Calculated properties

Crystal & System & Functional & Remark & Result \\
\hline
(2×2)-O/Ru(0001) (0.25 ML, hcp hollow) & C atom (in C9H9O3Ru; bonded to O and Ru, and to 3 Ru of the surface; one of 2 alike) of the adsorbed product of the step Ru(dmbd)(CO)3 → C9H9O3Ru* + H* (Ru(dmbd)(CO)3 dissociates at a C-H bond of one of the diene's methyls; dmbd = 2,3-dimethylbutadiene), adsorbed at an areal density of 0.99/nm² & r2SCAN on r2SCAN+rVV10 geometries & the product may have lower forms & Bader charge of C (ground state) 0.47 e; Bader charge of C (with the core hole, counting its charge) -0.24 e; adsorbate's gain of Bader electrons with the core hole (which overstates the charge transfer) 1.09; range of the initial-state C 1s shifts over the like atoms (highest less lowest) 0.05 eV \\
amorphous SiO₂ after drying, with 1.4 free OH/nm² and exposed, strained Si centers & C atom (bonded to 3 H and C; 1.8 Å above the adsorbate-free surface's top heavy atom) of intact adsorbed Hf(MeCp)2Me(OMe), adsorbed at an areal density of 0.69/nm² & r2SCAN on r2SCAN+rVV10 geometries & one small patch, and a learned potential made the glass; the surface is metastable, as it has a lower form & Bader charge of C (ground state) 0.03 e; Bader charge of C (with the core hole, counting its charge) -1.13 e; adsorbate's gain of Bader electrons with the core hole (which overstates the charge transfer) 0.06 \\
bare Mo(110) slab & C atom (bonded to 3 H and S) of intact adsorbed MeSO3H, adsorbed at an areal density of 0.89/nm² & r2SCAN on r2SCAN+rVV10 geometries & at best metastable, as a reacted form is lower & Bader charge of C (ground state) -0.18 e \\